| Compound | Case | Method | Remark | Result |
|---|---|---|---|---|
| a-InGaZnO (In:Ga:Zn = 1:3:2) with one O atom replaced by N | at an O site with original bond lengths of 1.86 and 1.89 Å (Ga–O) and 2.19 Å (In–O) | r²SCAN | a learned potential made the glass; not checked against measurements, and a related check on crystals missed; a single hole may be bound too weakly; one site in one model; includes a lasting rearrangement of the glass | correlation energy U including structural relaxation -0.58 eV |
| an O vacancy near the interface of amorphous Al2O3 on amorphous InGaZnO4 | 5.1 Å into the amorphous InGaZnO4 from interface 2, at a site bonded to 2 In + 2 Zn | TASK | one site in one model; includes a wider rearrangement of the stack; not converged with the cell's size; a lower structure may be missing; the same calculation in HSE06 missed its lab check | effective U for charge state +1 -1.47 eV |